First-principles data

We ran r2SCAN meta-GGA on the (Nᵢ–N_C) defect complex in 4H-SiC [P6₃mc, No. 186] (4H polytype, charge 0, Cs symmetry, local vibrational mode: the 3rd highest of 5) and found that its ν_harm is 1025 cm^-1 and its harmonic wavenumber ν̃ with both of the defect's nitrogen-14 atoms replaced by nitrogen-15 is 1000 cm^-1.
When gaseous WCl5(OiPr) is calculated with PBE0-D3(BJ), the shortest W-Cl bond in the coordination sphere of the central atom is 2.296 Å, the d_max(W-Cl), center to ligand is 2.327 Å, the R(W-O), central atom-ligand is 1.801 Å, the intrinsic atomic orbital (IAO) charge of the central W atom is 1.48 e and the QTAIM atomic charge q(W) at the central atom is 2.74 e.
We ran r2SCAN on r2SCAN+rVV10 geometries on a surface Si atom (bonded to 3 O, and to C of the adsorbate; 1.4 Å below the adsorbate-free surface's top heavy atom) beside reacted CF2 (turned into CHF2O (with OH from the slab, on Si)) on silanol-terminated SiO₂ (α-cristobalite, (101) face) with 4.9 single ≡Si–OH sites per nm² (surface coverage 0.61 nm⁻²) (remark: other products may be lower) and found that its Si Bader charge (ground state) is 3.13 e and its Bader charge of Si with the core hole (hole charge included) is 3.03 e.
When the reaction NH3 → NH2* + H* (dissociative adsorption) on clean alpha-Al₂O₃ (0001) (slab model with a 1.37 nm² lateral cell) is calculated with HSE06-D3(BJ)//r2SCAN+rVV10 (remark: not checked against measurements), the adsorption energy before reaction (negative if bound) is -1.83 eV, the E(product) − E(separated reactants) is -0.99 eV and the reaction energy at the most stable site found, from separated reactants to product is -1.18 eV.